DFT results

Compound	Case	Method	Remark	E$_{seg}$ at the most stable segregation site, relative to an interstitial site in bulk Si (negative if bound) [eV]
interstitial As at the Σ5 (001) twist grain boundary in diamond-cubic Si	charge 0, one solute atom per 1.48 nm²	GGA-PBEsol	not checked against measurements	-1.75